First-principles data

beta-gold monoselenide (uniaxially strained by +1% along [001]) was studied in r2SCAN+D3(BJ)-ATM+SOC, where its E(ε) − E(0) equals 0.193 meV/atom and its uniaxial stress (tension positive) equals 0.256 GPa.
Within r²SCAN, V2AlC MAX phase (space group P63/mmc) (-3% uniaxial strain along [11-20], other dimensions held) is found to have a mean nearest-neighbor separation of 2.167 Å, a d_min(C–first shell) of 1.989 Å and a longest C bond length in the first coordination shell of 2.009 Å.
Within r²SCAN, the La-Ag-Zn-In compound LaAg2ZnIn (space group Cmcm) is found to have a density of states N(E) averaged over approximately EF ± 0.4 eV of 0.595 states/eV per atom and an ω_max(Γ) of the simulation cell of 207.9 cm^-1.
InSiP (space group R3m) was studied in GGA-PBEsol, where its calculated minimum direct band gap equals 0.781 eV.
CsNa2CuO2 (cesium sodium copper oxide) (space group I4/mmm) was studied in WC, where its calculated minimum direct band gap equals 2.236 eV.
Within GGA-PBEsol, Li2RaPbSe4 (lithium radium lead selenide) (space group I-42m) is found to have a reciprocal of the direction-averaged inverse hole effective mass of 0.724 m₀, a Hill-averaged shear modulus GH of 15.20 GPa, a VRH Young's modulus of 39.47 GPa, a single-crystal elastic constant C11 of 56.99 GPa and a single-crystal elastic constant C12 of 29.02 GPa.
Within vdW-DF-cx, Ga2Al5As5Sb2 (space group R3m) (remark: doubtful: it includes the strain energy of another functional's geometry) is found to have a formation energy of -0.35 eV/atom.
phosphorus(V) fluoride (space group P63/mmc) (at p = 0.5 GPa) was studied in revM11, where its calculated minimum direct band gap equals 15.74 eV.